First-principles data

[rev-vdW-DF2//PBE0-D3(BJ)] gas-phase reaction Al(CH3CH(CH2)CH3)2(iPr-amd) → Al(CH3CH(CH3)NC(CH3)NCHCH3)(CH3CH(CH2)CH3)2 + CH3, iPr-amd: N,N'-diisopropylacetamidinate (remark: not checked against measurements): reaction enthalpy ΔrH at T = 298 K = 300.7 kJ mol⁻¹
[PBE0-D3(BJ)//ωB97X-D3(BJ)] bimolecular gas-phase exchange NbF₅ + SiH₂Cl₂ → NbClF₄ + SiH₂ClF (remark: not checked against measurements): enthalpy change of the reaction at 298 K = -13.4 kJ mol⁻¹
[r2SCAN-D4//ωB97X-D3(BJ)] the gas-phase reaction Ru(C2H5)Cp(CO)2 + Si(OH)(NH2)3 → Ru(OSi(NH2)3)(C2H5)(CO)2 + CpH, second reactant: a molecular model of a silanol on nitride; surface modeled: silicon nitride (remark: not checked against measurements; the new group bends back onto the metal, which a surface may not allow): enthalpy change of the reaction at 298 K = 76.8 kJ mol⁻¹
[ωB97M-V//ωB97X-D3(BJ)] the gas-phase reaction HfI4 + Si(OH)(NH2)3 → Hf(OSi(NH2)3)I3 + HI, second reactant: a molecular model of a silanol on nitride; surface modeled: silicon nitride (remark: not checked against measurements; the new group bends back onto the metal, which a surface may not allow): enthalpy change of the reaction at 298 K = -71.1 kJ mol⁻¹, reaction free energy ΔG at 100 °C and 1 bar = -59.9 kJ mol⁻¹, reaction free energy ΔG at 200 °C and 1 bar = -56.5 kJ mol⁻¹, reaction free energy ΔG at 300 °C and 1 bar = -53.1 kJ mol⁻¹, reaction free energy ΔG at 400 °C and 1 bar = -49.8 kJ mol⁻¹
[ωB97M-V//ωB97X-D3(BJ)] the gas-phase silylation AlCl3 + SiH2Cl2 → Al(SiHCl2)Cl2 + HCl (remark: not checked against measurements): enthalpy change of the reaction at 298 K = 152.8 kJ mol⁻¹, reaction free energy ΔG at 100 °C and 1 bar = 150.9 kJ mol⁻¹, reaction free energy ΔG at 200 °C and 1 bar = 151.3 kJ mol⁻¹, reaction free energy ΔG at 300 °C and 1 bar = 151.7 kJ mol⁻¹, reaction free energy ΔG at 400 °C and 1 bar = 152.2 kJ mol⁻¹
[ωB97M-V//PBE0-D3(BJ)] gas-phase reaction Al(C2H5)2I → Al(C2H5)I + C2H5 (remark: not checked against measurements): reaction enthalpy ΔrH at T = 298 K = 324.0 kJ mol⁻¹
[CCSD(T)//PBE0-D3(BJ)] gas-phase reaction NbF5 + SiH4 → NbHF4 + SiH3F (remark: not checked against measurements): reaction enthalpy ΔHr at T = 298 K = 34.5 kJ mol⁻¹
[ωB97M-V//PBE0-D3(BJ)] the gas-phase reaction Rh(MeCp)(chd) → Rh(chd) + MeCp, chd: 1,3-cyclohexadiene (remark: not checked against measurements; unsure, as CCSD(T) disagrees; a structure keeps a stray imaginary mode): reaction enthalpy ΔrH at T = 298 K = 429.2 kJ mol⁻¹
[PW6B95-D3(BJ)//ωB97X-D3(BJ)] protonolysis reaction MoO₂I₂(g) + HCl(g) → MoO₂ClI(g) + HI(g) (remark: the same calculation in ωB97M-V missed its lab check on transition metals' reaction enthalpies): enthalpy change of the reaction at 298 K = 3.8 kJ mol⁻¹
[rev-vdW-DF2//PBE0-D3(BJ)] gas-phase reaction MoO2(acac)2 → MoO2(CH3C(O)CHC(CH2)O) + Hacac, Hacac: acetylacetone (enol), acac: acetylacetonate (remark: not checked against measurements): reaction enthalpy ΔrH at T = 298 K = 176.0 kJ mol⁻¹
[rev-vdW-DF2//PBE0-D3(BJ)] gas-phase reaction Ru(tmm)(CO)3 → Ru(CO)3 + tmm, tmm: trimethylenemethane (remark: not checked against measurements; a species has a lower, rearranged form): reaction enthalpy ΔrH at T = 298 K = 428.9 kJ mol⁻¹
[ωB97M(2)//PBE0-D3(BJ)] gas-phase reaction Al(CH3CH(CH2)CH3)2(CH3) → Al(CH3CH(CH2)CH3)(CH3)2 + CH3CHCH2 (remark: not checked against measurements): reaction enthalpy ΔrH at T = 298 K = 80.2 kJ mol⁻¹
[CCSD(T)//PBE0-D3(BJ)] gas-phase reaction SiH3(CH2tBu) → SiH2 + neopentane: reaction enthalpy ΔHr at T = 298 K = 213.9 kJ mol⁻¹
[ωB97M-V//ωB97X-D3(BJ)] homogeneous gas reaction TaI₅ + SiCl₂ → Ta(SiCl₂I)I₄ (bond insertion) (remark: this method missed its lab check on transition metals' reaction enthalpies; the bond is only partly broken in the product): enthalpy change of the reaction at 298 K = -126.0 kJ mol⁻¹, reaction free energy ΔG at 100 °C and 1 bar = -57.4 kJ mol⁻¹, reaction free energy ΔG at 200 °C and 1 bar = -38.2 kJ mol⁻¹, reaction free energy ΔG at 300 °C and 1 bar = -19.1 kJ mol⁻¹, reaction free energy ΔG at 400 °C and 1 bar = -0.1 kJ mol⁻¹
[ωB97M-V//ωB97X-D3(BJ)] gas-phase oxidative addition of CH₃OH to Ir(acac) to form IrH(CH₃O)(acac), acac: acetylacetonate (remark: this method missed its lab check on transition metals' reaction enthalpies): enthalpy change of the reaction at 298 K = -185.0 kJ mol⁻¹, reaction free energy ΔG at 100 °C and 1 bar = -124.5 kJ mol⁻¹, reaction free energy ΔG at 200 °C and 1 bar = -107.9 kJ mol⁻¹, reaction free energy ΔG at 300 °C and 1 bar = -91.6 kJ mol⁻¹, reaction free energy ΔG at 400 °C and 1 bar = -75.4 kJ mol⁻¹
[RPBE//PBE0-D3(BJ)] gas-phase reaction Cu(acac)2 → Cu(CH3C(O)CHCO)(acac) + CH3, acac: acetylacetonate (remark: not checked against measurements): reaction enthalpy ΔrH at T = 298 K = 234.7 kJ mol⁻¹